DFT results

DFT (r2SCAN) gives a neutral Tm vacancy defect (Vac_Tm) in Tm₂BaO₄ in #62 (site 4c at 0.07 0.25 0.39, Tm-rich) an E_f (unrelaxed) of 15.33 eV and a change in total magnetic moment excluding 4f moments of 1 μ_B.